First-principles data

When Cu3SbTe4 [I-42m] ((001) biaxial strain, ε = +3%) is calculated with PET-OMat-S (machine-learned potential), the energy relative to the unstrained structure is 6.620 meV per atom and the avg. in-plane stress (+ = tension) is 1.297 GPa.
We ran rVV10 on TiZr3SSe7 [P3m1] (+2.4% biaxial strain in the (0001) plane) and found that its energy relative to the unstrained structure is 10.52 meV per atom and its avg. in-plane stress (+ = tension) is 2.763 GPa.
When SC16 GaAs ((001) biaxial strain, ε = +0.8%) is calculated with r2SCAN, the energy relative to the unstrained structure is 1.169 meV per atom and the avg. in-plane stress (+ = tension) is 1.143 GPa.
We ran PET-OMat-S (machine-learned potential) on YSc4Ir5 [P4/mmm] (+2.4% biaxial strain in the (001) plane) and found that its energy relative to the unstrained structure is 11.14 meV per atom and its avg. in-plane stress (+ = tension) is 4.175 GPa.
When D019 Ti3Al (+1.8% shear, axes [1-100] and [0001]) is calculated with EAM (force field), the energy relative to the unstrained structure is 0.477 meV per atom and the shear stress τ is 0.434 GPa.
We ran r2SCAN on PdSnTeSe3 [P21] (+2% [010] uniaxial strain, lateral dimensions fixed) and found that its energy relative to the unstrained structure is 2.605 meV per atom and its uniaxial stress (tension positive) is 1.543 GPa.
When hexagonal InN (+3.38% shear, axes [1-100] and [11-20]) is calculated with r2SCAN, the energy relative to the unstrained structure is 3.139 meV per atom and the shear stress τ is 1.900 GPa.
When Au3Cu [Pmmn] (+1.6% biaxial strain in the (001) plane) is calculated with SevenNet-l3i5 (machine-learned potential), the energy relative to the unstrained structure is 2.967 meV per atom and the avg. in-plane stress (+ = tension) is 1.751 GPa.
We ran r²SCAN+D3(BJ) on NbMo3Se6Te2 [P3m1] ((0001) biaxial strain, ε = -1.6%) and found that its energy relative to the unstrained structure is 7.478 meV per atom and its avg. in-plane stress (+ = tension) is -3.358 GPa.
We ran PET-MAD-S 1.6 (machine-learned potential) on CaGe2P2 [R-3m] ((0001) biaxial strain, ε = +1.6%) and found that its energy relative to the unstrained structure is 4.095 meV per atom and its avg. in-plane stress (+ = tension) is 1.917 GPa.
When UCoP2 [P4/nmm] (+3% uniaxial strain along [001]) is calculated with r2SCAN (remark: doubtful), the energy relative to the unstrained structure is 7.218 meV per atom and the uniaxial stress (tension positive) is 4.829 GPa.
We ran PET-MAD-S 1.6 (machine-learned potential) on MgPb4S5 [R-3m] (-1% uniaxial strain along [11-20]) and found that its energy relative to the unstrained structure is 0.428 meV per atom and its uniaxial stress (tension positive) is -0.559 GPa.